Calculated properties

* MgSiO3 (P21/m): rVV10 calculated bandgap energy 4.46 eV [experimental value: MgSiO3 (enstatite, Pbca): band gap 8.8 eV (300 K, normal-incidence specular reflectance)]
* CaYNi2As2 (P-3m1): PET-OMat-S (machine-learned potential) bulk modulus 85 GPa